DFT results

With r2SCAN+rVV10, we obtain for a W_As center in α-As₂Te₃ (C2/m, No. 12) (Wyckoff position 4i, 6-fold coordinated by Te, average bond length 2.87 Å) (remark: this charge state isn't settled) a dNN(W–Te) at q = +3 of 2.54 Å, a displacement of W from the lattice site in charge state +3 of 0.01 Å, a dNN(W–Te) at q = +2 of 2.66 Å, a displacement of W from the lattice site in charge state +2 of 0.12 Å, a dNN(W–Te) at q = +1 of 2.73 Å and a displacement of W from the lattice site in charge state +1 of 0.15 Å.